- Li3BO3 (space group P21/c), Si on B's site: DFT-HSE06 transition level ε(1-/1+) measured from the VBM 4.90 eV, transition level ε(1-/1+) measured down from the CBM 2.37 eV
- Zr0.75Y0.25B2 (space group P6/mmm), random mixed crystal: DFT-r2SCAN average yttrium–boron nearest-neighbour (NN) separation 2.61 Å, average zirconium–boron nearest-neighbour (NN) separation 2.58 Å
- monoclinic hafnium oxide (space group P21/c), titanium-on-hafnium substitution adjacent to an aluminum-on-hafnium substitution (Ti_{Hf}–Al_{Hf}): DFT-HSE06 magnetic moment (q = 0) 1 μ_B, magnetic moment (q = -1) 0 μ_B, magnetic moment (q = -2) 1 μ_B, magnetic moment (q = -3) 2 μ_B
- Bi4In2S9(01-12) surface (space group P-3c1), outermost layer S, subsurface 2 S: r²SCAN+rVV10 mean tensile surface stress (τ_11 + τ_22)/2 0.2 N/m